With r2SCAN, we obtain for vanadium(IV) oxide(M1) a largest atomic moment of 0.86 μB, a magnetisation of 0.40 T and a lead of parallel spins over the best other order of 55 meV per magnetic atom.